First-principles data

With ωB97M-V/SMD//B3LYP-D4, we obtain for the third intermediate in the aqueous cleavage of the W-N bond of WO2(OH)-NHWO2OH (a cluster model of the oxidised surface of a nitride of W) by HO2⁻ (keeping its O-O bond) (3 further explicit waters, etchant at 1 mol/L, a path on which the metal first binds the new group; at this point: with the bond whole and a new group other than water on the metal) a Wiberg bond index of the W–N bond to the leaving group of 0.48, an IAO-derived charge of the tungsten center of 2.05 e and an IAO atomic charge on the departing N atom of -0.93 e.